Simulation summary

PtSe (Fm-3m) was studied in SevenNet-l3i5 (machine-learned potential), where its aggregate compressional wave velocity V_P equals 3.852 km s⁻¹, its speed of sound (shear waves, polycrystal) equals 1.639 km s⁻¹ and its Debye temperature from elastic wave velocities equals 207.9 K.

Within rVV10, the Te_Se defect (site 1 of 3) in alpha-diarsenic triselenide (1 in 24) is found to have a substitutional energy of 0.36 eV.

Ir4As4TeSe3 (R3) was studied in MACE-MPA-0 (machine-learned potential), where its enthalpy of formation equals -0.48 eV/atom.

A neutral Ni vacancy in V2NiAu (P4/mmm) (32-atom cell) was studied in r2SCAN meta-GGA, where its average outward displacement of the defect's nearest neighbors equals -0.008 angstrom and its maximum host-atom displacement equals 0.058 angstrom.